Calculations on C₉H₃N₃ [C2/c, no. 15] with DFT (r2SCAN) yield an E_g (r2SCAN, no SOC) of 3.29 eV.
Calculations on Pt₄GeSi₃ [Pm, no. 6] with DFT (r2SCAN) yield a ratio of absorption cross-section to particle volume for a small sphere suspended in water at wavelengths of 400 to 700 nm of 10 μm²/μm³ and a ratio of absorption cross-section to particle volume for a small sphere suspended in water at wavelengths of 700 to 1350 nm of 8.0 μm²/μm³.
With DFT (r2SCAN), we obtain for RbHgF₄ [C2/c, no. 15] a conduction-band density-of-states effective mass of 19 m0, an effective DOS N_c (T = 300 K) of 2.1e+21 per cm³, a separation between the lowest conduction band and the next one of the same spin of 0.00 eV, a hole effective mass m_h* of 30 m0, a valence-band density-of-states effective mass of 22 m0 and an effective density of states at the valence band edge at room temperature of 2.5e+21 per cm³.
Calculations on YRh2Si2 [P4/nmm] with DFT (r2SCAN) yield a second-order elastic constant C11 of 246 GPa, a second-order elastic constant C12 of 125 GPa, a second-order elastic constant C13 of 133 GPa, a second-order elastic constant C33 of 242 GPa, a second-order elastic constant C44 of 58.8 GPa and a second-order elastic constant C66 of 64.3 GPa.
With DFT (r2SCAN), we obtain for NiCo₈S₈ [Fm3̄m, no. 225] an optical dielectric constant (real part, 633 nm) of 1.3 and an Im(ε) at 633 nm of 24.
Calculations on Ba₂Sr₂Mg [I4/mmm, no. 139] with DFT (r2SCAN) yield a local magnetic moment on Ba of 0.03 Bohr magnetons and a local magnetic moment on Mg of 0.09 Bohr magnetons.
Calculations on Ti₅CrRu₆ [Immm, no. 71] with DFT (r2SCAN) yield a local magnetic moment on Cr of 2.59 Bohr magnetons.
Calculations on AgCoScF₆ [P3̄1c, no. 163] with hybrid DFT (HSE06) yield a maximum absolute local magnetic moment on Co (atomic-sphere integration) of 2.66 Bohr magnetons.
With DFT (r2SCAN), we obtain for Sn3GeO5 [P21] a second-order elastic constant C11 of 74.6 GPa, a second-order elastic constant C12 of 25.3 GPa, a second-order elastic constant C13 of 11.9 GPa, a second-order elastic constant C22 of 55.5 GPa, a second-order elastic constant C23 of 17.8 GPa and a second-order elastic constant C33 of 101 GPa.
With r²SCAN+rVV10, we obtain for Tl₄BiSc₃Te₈ [R3̄m, no. 166] a theoretical bandgap energy of 0.37 eV.
With DFT (r2SCAN), we obtain for Au6Zn [P4/mmm] an Au 5d partial density of states at the Fermi level per eV per Au atom of 0.070 and a Zn 3d partial density of states at the Fermi level per eV per Zn atom of 0.005.
With DFT (r2SCAN), we obtain for LaNi₃CuZn [P2/m, no. 10] an optical dielectric constant (real part, 633 nm) of -8.1 and an Im(ε) at 633 nm of 19.
Calculations on FrLiS [P4/nmm, no. 129] with r²SCAN+rVV10 shifted to the HSE06 gap yield a n_∞ of 2.08, an ion-clamped dielectric constant of 4.34, a refractive index n (λ = 589 nm) of 2.17, a zero-frequency electronic birefringence Δn(0) of 0.006, a birefringence at a wavelength of 589 nm of 0.009 and a V-number of 15.
With r²SCAN+U, we obtain for ZnMnP₂O₇ [P1̄, no. 2] a total magnetic moment per atom of 0.00 μ_B/atom.
With DFT (r2SCAN), we obtain for Sc12In3Sn [P4/mmm] a Bader volume averaged over Sc sites of 16.9 Å3, a Bader volume averaged over In sites of 40.3 Å3 and a Bader volume averaged over Sn sites of 41.0 Å3.
Calculations on Sc₆Si₂BiSe₃ [C2/m, no. 12] with DFT (r2SCAN) yield a worst-axis ρ_0λ of 40.5 ×10⁻¹⁶ Ω m².